First-principles data

orthorhombic Cu1 Mo1 Nb1 Ti1 in Pmmm, No. 47 (superlattice with a 2 + 2 repeat) was studied in DFT-r2SCAN, where its density ρ equals 8.039 g/cm³, its average distance from each atom to its closest neighbor equals 2.710 Å, its a equals 3.234 Å, its lattice parameter b equals 5.966 Å, its c lattice constant equals 12.86 Å and its average distance between Ti and its 14 nearest neighbours equals 2.887 Å.
rhombohedral Nb1 Se4 V1 in R3m, No. 160 (superlattice with a 2 + 2 repeat) was studied in r2SCAN+D3(BJ), where its density ρ equals 6.027 g/cm³, its average distance from each atom to its closest neighbor equals 2.547 Å, its a equals 3.427 Å, its c lattice constant equals 74.70 Å, its average distance between V and its 6 nearest neighbours equals 2.505 Å and its average distance between Nb and its 6 nearest neighbours equals 2.591 Å.
Within DFT-PBEsol, tetragonal Fe1 Pt1 Ru1 in I4mm, No. 107 (remark: not the ground state) is found to have a density ρ of 14.95 g/cm³, an average distance from each atom to its closest neighbor of 2.544 Å, an a of 2.665 Å, a c lattice constant of 11.02 Å and an average distance between Ru and its 12 nearest neighbours of 2.640 Å.
monoclinic ordered BiTa0.5Nb0.5O4 in P2, No. 3 (superlattice with a 1 + 1 repeat) was studied in DFT-r2SCAN, where its density ρ equals 8.523 g/cm³, its average distance from each atom to its closest neighbor equals 2.004 Å, its a equals 5.273 Å, its lattice parameter b equals 5.653 Å, its c lattice constant equals 5.392 Å and its conventional unit cell angle β equals 96.38 degrees.